Calculated properties

formula  space group  case  theory  remark  result
the reaction TiCpCl3* + Si* → TiCpCl2* + SiCl* on Si-terminated C49-TiSi2(021) (axes a < c < b)  -  -  RPBE//rev-vdW-DF2  a lower path, on which other bonds change too, may exist; the barrier may be too low, as DFT didn't follow the whole path  activation barrier from the separately adsorbed reactants 0.46 eV
underdense amorphous InGaZnO4 of density 5.53 g/cm³  -  Ga atom (bonded to 4 O; 3.88 Å from the defect) at an O vacancy (charge 0; the missing O was bonded to 2 Ga and 2 Zn; nearest metals Ga at 1.2 Å, Zn at 1.8 Å, Zn at 1.9 Å, Ga at 2.6 Å and Ga at 2.9 Å)  DFT-r2SCAN  such values missed their lab check; a learned potential made the glass  quadrupole coupling C_Q of ⁷¹Ga -7.5 MHz; field-gradient asymmetry η 0.64
bare W(110) surface  -  reaction C7H5O* + H2O → benzaldehyde + OH* at a full inhibitor layer of benzaldehyde (bound by benzaldehyde → C7H5O* + ½ H2; 2.0 per nm²), 1.48 nm² slab cell, gas phase at 10 Pa  transition-state theory on r2SCAN+rVV10  this method missed its lab check on layers' densities and losses  log10 of the reverse rate constant in s⁻¹ (250 °C) 0.0; Arrhenius activation energy of desorption of the gaseous product (250 °C) 4.90 eV; log10 of the prefactor of desorption of the gaseous product in s⁻¹ (250 °C) 20.8; log10 of the rate constant of desorption of the gaseous product in s⁻¹ (250 °C) -26.4; log10 of the reaction probability per collision (250 °C) -29.2
pristine Ir(111)  -  O atom (in ClMoO2; bonded to Mo, and to Ir of the surface; one of 2 alike) of the adsorbed product of the step MoO2Cl2 → MoO2Cl* + Cl*, adsorbate coverage of 0.98 per nm²  PBEsol ΔSCF on r2SCAN+rVV10 geometries  not checked against measurements; the product may have lower forms  core-level O 1s binding-energy shift (relative to O bonded to Mo in gaseous MoO2Cl2, after adding the adsorbate-free surface's work function) -2.52 eV
a-InZnO (In:Zn = 1:1)  -  O atom (bonded to 2 In and 2 Zn; 2.84 Å from the defect) at interstitial H (charge -1; as H on metal; nearest metals Zn at 1.8 Å, In at 1.9 Å, Zn at 2.0 Å, Zn at 3.0 Å and In at 3.1 Å)  DFT-r2SCAN  such values missed their lab check; a learned potential made the glass; it may ionize in a larger cell; usually not the lowest form at this charge  quadrupole coupling C_Q of ¹⁷O 2.43 MHz; field-gradient asymmetry η 0.44
3C-SiC  -  native carbon interstitial, 3C polytype, charge +1, spin 1/2, about D2 symmetry, nucleus: Si with 4 C at 1.87 to 1.90 Å, 3.08 Å from the atom with the most spin, mean of 4 alike  DFT-HSE06  -  net spin on the atom (in its Voronoi cell) 0.001 electrons
CH2CCHCCH2 adsorbed on Al3Sc(111) exposing both Al and Sc atoms  -  -  rev-vdW-DF2  -  net Bader charge on the adsorbate -2.72 e; work function change on adsorption (one adsorbate per 1.16 nm²) -0.23 eV; highest harmonic wavenumber of the adsorbate 3004 cm-1
CH3C(O)OOH + SiF3(CH3) → CH3COOH + SiF3(OCH3) (in water)  -  1 M undissociated species in pure water, implicit solvent only  ωB97M-V/SMD//B3LYP-D4  checked against only a few measurements  Gibbs energy of reaction at 25 °C -309.8 kJ/mol; electronic energy of reaction -319.3 kJ/mol
Si dangling bond (backed by one Ge, one O and one Si) with added NH2 near the interface of HfO2/SiO2 on Si0.75Ge0.25(001) strained to Si  -  0.6 Å below interface 1 on the Si0.75Ge0.25 side, top SiO2/Si0.75Ge0.25(001) interface  DFT-r2SCAN  one site in one model; shallow levels aren't counted; a lower structure may be missing  stable charge across the gap of Si0.75Ge0.25 0.00 e
gas-phase dissociative ionization e⁻ + Hmmp → mmp + H⁺ + 2 e⁻  -  parent molecule: 1-methoxy-2-methyl-2-propanol, mmp: 1-methoxy-2-methyl-2-propoxyl radical  r2SCAN-D4//ωB97X-D3(BJ)  -  thermochemical threshold energy at 0 K 17.82 eV
diamond cubic Si  Fd-3m  pair made of fluorine in an interstitial position and substitutional gold, overall spin moment 0 μB when the defect charge is +2, 1 μB when it is +1  DFT-r2SCAN  it has rearranged away from the named sites; one charge would lose its carrier to a band  mass-weighted displacement ΔQ between the charge states (+2/+1) 2.09 amu^½ Å; largest displacement of an atom between the charge states (+2/+1) 0.13 Å
the reaction CHNH* → CNH* + H* on Co(0001)  -  -  harmonic transition-state theory on optB88-vdW//rev-vdW-DF2  the same calculation in rev-vdW-DF2 missed its lab check on barriers  log10 of the forward rate constant in s⁻¹ (200 °C) 6.3; log10 of the forward rate constant in s⁻¹ (300 °C) 7.6; log10 of the forward rate constant in s⁻¹ (400 °C) 8.5; log10 of the backward rate constant in s⁻¹ (300 °C, per site at unit coverages) 5.8